Formula & Symmetry & Theory & Remark & Result \\
\hline
Ta2Rh & I4/mcm & r²SCAN & - & phonon-induced electrical resistivity parallel to the basal plane at 300 K 70.01 uOhm cm; phonon-limited resistivity along the c axis at 300 K 54.48 uOhm cm; electron-phonon mass enhancement parameter λ 0.571; electron mean free path λ (300 K) 2.573 nm \\
YCdSi & P-62m & r²SCAN & - & phonon-induced electrical resistivity parallel to the basal plane at 300 K 102.7 uOhm cm; phonon-limited resistivity along the c axis at 300 K 91.88 uOhm cm; electron-phonon mass enhancement parameter λ 0.775; electron mean free path λ (300 K) 2.299 nm \\
Ta4V3 & P6/mmm & r²SCAN & - & phonon-induced electrical resistivity parallel to the basal plane at 300 K 60.26 uOhm cm; phonon-limited resistivity along the c axis at 300 K 67.21 uOhm cm; electron-phonon mass enhancement parameter λ 0.588; electron mean free path λ (300 K) 2.135 nm \\
BaPdAu2 & R-3m & GGA-PBEsol & doubtful & phonon-induced electrical resistivity parallel to the basal plane at 300 K 12.47 uOhm cm; phonon-limited resistivity along the c axis at 300 K 75.43 uOhm cm; electron-phonon mass enhancement parameter λ 0.384; electron mean free path λ (300 K) 8.461 nm \\
HfNiSi & I4/mmm & r²SCAN & - & phonon-induced electrical resistivity parallel to the basal plane at 300 K 28.41 uOhm cm; phonon-limited resistivity along the c axis at 300 K 11.58 uOhm cm; electron mean free path λ (300 K) 7.269 nm \\
TiZn2Sb & I-4m2 & r²SCAN & - & phonon-induced electrical resistivity parallel to the basal plane at 300 K 24.70 uOhm cm; phonon-limited resistivity along the c axis at 300 K 36.44 uOhm cm; electron-phonon mass enhancement parameter λ 0.338; electron mean free path λ (300 K) 6.268 nm \\
Ti2NAs & P63/mmc & r²SCAN & - & phonon-induced electrical resistivity parallel to the basal plane at 300 K 26.18 uOhm cm; phonon-limited resistivity along the c axis at 300 K 27.27 uOhm cm; electron-phonon mass enhancement parameter λ 0.247; electron mean free path λ (300 K) 9.938 nm \\
BaGaSi & P-6m2 & GGA-PBEsol & - & phonon-induced electrical resistivity parallel to the basal plane at 300 K 93.79 uOhm cm; phonon-limited resistivity along the c axis at 300 K 404.7 uOhm cm; electron-phonon mass enhancement parameter λ 1.477; electron mean free path λ (300 K) 1.718 nm \\
SrMgIn3 & I-4m2 & GGA-PBEsol & - & phonon-induced electrical resistivity parallel to the basal plane at 300 K 16.95 uOhm cm; phonon-limited resistivity along the c axis at 300 K 34.68 uOhm cm; electron-phonon mass enhancement parameter λ 0.315; electron mean free path λ (300 K) 12.52 nm \\
YMo5 & P4/mmm & GGA-PBEsol & - & phonon-induced electrical resistivity parallel to the basal plane at 300 K 11.41 uOhm cm; phonon-limited resistivity along the c axis at 300 K 27.25 uOhm cm; electron-phonon mass enhancement parameter λ 0.424; electron mean free path λ (300 K) 7.024 nm \\
Y3C & R-3m & GGA-PBEsol & - & phonon-induced electrical resistivity parallel to the basal plane at 300 K 98.17 uOhm cm; phonon-limited resistivity along the c axis at 300 K 86.80 uOhm cm; electron-phonon mass enhancement parameter λ 0.607; electron mean free path λ (300 K) 2.440 nm \\
NbTa4Mo & P3m1 & r²SCAN & - & phonon-induced electrical resistivity parallel to the basal plane at 300 K 20.11 uOhm cm; phonon-limited resistivity along the c axis at 300 K 20.28 uOhm cm; electron-phonon mass enhancement parameter λ 0.771; electron mean free path λ (300 K) 3.752 nm \\